First-principles data

r²SCAN run on CaRhSn (P4/nmm, no. 129) finished: density of states within about 0.2 eV of the Fermi level = 0.628 states/eV per atom
HSE06 run on Zr3Ga (P6_3/mmc, no. 194) finished: density of states within about 0.2 eV of the Fermi level = 0.500 states/eV per atom
SCAN run on LaYSbO2 (I4mm, no. 107) finished: density of states within about 0.2 eV of the Fermi level = 0.145 states/eV per atom
LDA run on W3Rh (Fm-3m, no. 225) finished: density of states within about 0.2 eV of the Fermi level = 1.472 states/eV per atom, mean Fermi velocity = 2.800 10⁵ m/s
r²SCAN run on SrMgLa2 (Pmm2, no. 25), same cell size and shape as CaMgLa2 finished: density of states within about 0.2 eV of the Fermi level = 1.048 states/eV per atom, mean Fermi velocity = 2.922 10⁵ m/s, Drude plasma energy (mean over directions) = 3.261 eV, resistivity times mean free path, ρλ (mean over directions) = 18.11 10⁻¹⁶ Ω m²
r²SCAN run on Mo2GeSi3 (C2, no. 5) finished: density of states within about 0.2 eV of the Fermi level = 0.206 states/eV per atom, Drude plasma energy (mean over directions) = 1.772 eV, resistivity times mean free path, ρλ (mean over directions) = 58.11 10⁻¹⁶ Ω m²
LDA run on Pt3In2Te2 (R-3m, no. 166) finished: density of states within about 0.2 eV of the Fermi level = 0.403 states/eV per atom
LDA run on NiPSe (Pmn21) finished: density of states within about 0.2 eV of the Fermi level = 0.528 states/eV per atom